Simulation summary

derived from Berry phases for the Born charges (r2SCAN+U) predicts that CuV2O6 (P-1) has a largest principal Born effective charge of V of 6.07 e.